First-principles data

At the PET-OMAD-S (machine-learned potential) level, a neutral Ta vacancy in Hf2TaMoSi2 (Pmc21) (24-atom cell, from the pure elements) shows an E$_f$ of 3.0 eV.
According to r2SCAN, Li$_{\mathrm{Ta}}$ in tantalum(IV) sulfide (R$\bar{3}$m) (site fraction 1/8) (remark: doubtful) has a DOS near E$_F$ (about ±0.4 eV) of 0.324 states/eV per atom.
At the rVV10 level, S$_{\mathrm{Se}}$ (site 5 of 5) in SnZr$_4$Se$_5$Te$_5$ (P3m1) (site fraction 1/20) shows a DOS near E$_F$ (about ±0.4 eV) of 0.319 states/eV per atom.
According to PBEsol+D3(BJ), V$_{\mathrm{Cd}}$ (q = 0) (site 5 of 6) in Cd$_6$SSe$_4$Te (Cm) (relative to the pure elements, supercell of 36 atoms) (remark: doubtful: it includes the strain energy of another functional's geometry) has an E$_f$ of 3.3 eV.
At the r2SCAN+SOC level, Au$_{\mathrm{Zr}}$ (q = 0) in L21 InAu$_2$Zr (32-atom supercell) shows a DOS near E$_F$ (about ±0.4 eV) of 0.358 states/eV per atom.
At the r2SCAN level, V$_{\mathrm{S}}$ (q = 0) (site 2 of 2) in Pb$_7$S$_4$Se$_3$ (C2/m) (relative to the pure elements, supercell of 42 atoms) shows an E$_f$ of 2.5 eV.
According to PBEsol+DMFT, ZnCo$_4$Hf$_5$(110) surface (P4/mmm) (4.4 Å thick) has a largest lasting magnetic moment of any d shell in the paramagnetic regime of 0.111 μ_B, a largest unscreened (instantaneous) d-shell local moment of 1.436 μ_B and a quasiparticle mass enhancement factor m*/m$_b$ of 1.131.
According to SevenNet-l3i5 (machine-learned potential), Si$_{\mathrm{Ti}}$ (q = 0) in TiTbSi (P4/nmm) (relative to the pure elements, supercell of 24 atoms) has an E$_f$ of 0.2 eV.
At the LDA level, F$_{\mathrm{i}}$ (q = 0) in Ge$_3$Si$_3$N$_8$ (P$\bar{6}$) (28-atom supercell) (remark: doubtful) shows a total magnetization of the cell of 0.052 μ_B and a highest spin moment of any atom of 0.011 μ_B.
According to HSE06+D3(BJ), a two-dimensional structure of Bi$_5$SbS$_3$Te$_6$ (Cm) (number of layers: 1) (remark: doubtful: it includes the strain energy of another functional's geometry) has a formation enthalpy of -0.2 eV per atom.
According to r2SCAN, Zn$_{\mathrm{Ti}}$ in NiAs-type titanium monoselenide (site fraction 1/18) has a DOS near E$_F$ (about ±0.4 eV) of 0.721 states/eV per atom.
At the r2SCAN+rVV10 level, Te$_{\mathrm{Sb}}$ (next to 1 Al and 3 In) in AlInAsSb (R3m) (site fraction 1/8) shows a computed largest energy gap near the Fermi level of 0.481 eV and a computed energy of the lowest unoccupied state relative to the highest occupied state of 0.000 eV.
According to optB88-vdW, the (001) surface of Rh3In (Pmmn) (9.5 Å film) (remark: doubtful: it includes the strain energy of another functional's geometry) has a surface energy γ of 1.7 J/m2.
According to vdW-DF-C09, Ga$_{\mathrm{Mg}}$ (q = 0) in GaPd$_2$Mg (P4/mmm) (relative to the pure elements, supercell of 32 atoms) (remark: doubtful: it includes the strain energy of another functional's geometry) has an E$_f$ of 0.4 eV.
According to r2SCAN+rVV10, NiRuWSi$_3$(11$\bar{2}$0) surface (R3m) (7.8 Å thick) (remark: doubtful: it includes the strain energy of another functional's geometry) has a surface energy γ of 2.1 J/m2.
At the r2SCAN level, MoTa$_2$HfC$_4$ (I$\bar{4}$m2) shows a DOS near E$_F$ (about ±0.4 eV) of 0.359 states/eV per atom.